Mn3O (space group P6322, No. 182); DFT-r2SCAN (remark: not the ground state); density of states N(E) averaged over approximately EF ± 0.2 eV 0.564 states/eV per atom; near-EF spin polarization -51.81 %; maximum local spin moment 3.819 Bohr magnetons
B6As5Sb (space group Pm, No. 6), (100) plane strained biaxially by -2%; TASK; calculated direct gap Eg,dir 1.392 eV